Calculated properties

When V_O defect in the interface region of SiO2 on Ge(001) (0.5 Å into the amorphous SiO2 from interface 1, total charge 0, reaction: Si-Ge + H2O → Si-OH + H-Ge) is calculated with HSE (remark: one path at one site in one model; may include a change elsewhere in the stack; more than one step, with one saddle converged; not checked against measurements), the forward activation energy is 1.11 eV and the back-reaction barrier, E_b,rev is 1.39 eV.
When antipolar orthorhombic HfO2 (Pbca) with Y substituting 12.5% of cation sites and 3.12% compensating O-site vacancies, dopants ordered plane by plane into adjacent cation planes perpendicular to the polar phase's c axis (stress-free, Hf28Y4O62 cell) is calculated with r²SCAN, the shortest lattice parameter of the pseudocubic cell is 5.056 Å, the median of the three pseudocubic lattice parameters is 5.114 Å and the largest of the three pseudocubic cell lengths is 5.231 Å.